First-principles data

| formula | symmetry | system | expt. | functional | result |
|---|---|---|---|---|---|
| AgPaSe3 | R-3 | - | - | r2SCAN+D4 | volume 27.0 Å³/atom |
| Ta2VB4C | R-3m | - | - | r2SCAN | energy of formation -0.71 eV/atom |
| CuFeO2 (copper(I) ferrite) | Pna2_1 | - | - | r2SCAN | largest altermagnetic splitting 0.10 eV; mean altermagnetic splitting 0.016 eV; lead of the best altermagnetic order over the best other 282.3 meV per magnetic atom |
| Ba4LaSbTe4 | R3m | - | - | r2SCAN+rVV10 | volume 41.4 Å³/atom |
| Mn3RhPt4 | Cmmm | - | - | r2SCAN with spin-orbit coupling, self-consistent | self-consistent anisotropy constant K in r2SCAN 1.45 MJ/m³; self-consistent anisotropy energy per magnetic atom in r2SCAN 0.352 meV |
| 4H-germanium | - | - | Ge (diamond, Fd-3m): cohesive energy = 3.85 eV per atom (0 K); Ge (fcc, Fd-3m): density = 5.32 g/cm³ (293 K) | r2SCAN | density 5.29 g/cm³; energy above competing phases 8 meV/atom; cohesive energy 3.87 eV/atom |
| AgSe2 | Pa-3 | - | - | r2SCAN | volume 23.1 Å³/atom |
| CuCdPS4 | I-4 | - | - | HSE06 | theoretical band gap 3.11 eV |
| CaFe3O5 | Cmcm | - | - | r2SCAN | net moment 0.00 μB/atom |
| Mn4CuAl3 | I4/mmm | - | - | r2SCAN | energy of formation -0.21 eV/atom |
| Ta2Os5IrB | P4/nmm | - | - | PBE | energy of formation -0.32 eV/atom |
| Ba2MgMoO6 | Fm-3m | gap: G0W0 | - | the Bethe-Salpeter equation (on r2SCAN's bands) | binding energy of the lowest singlet exciton by the Bethe-Salpeter equation 0.999 eV; height of the first bright exciton above the lowest singlet 602 meV; separation of the lowest singlet from the first that isn't dark 602 meV; total oscillator strength of the first bright exciton 1.23 per nm³; best-polarised oscillator strength of the first bright exciton 1.2 per nm³; height of the lowest singlet exciton above the lowest triplet 366.5 meV |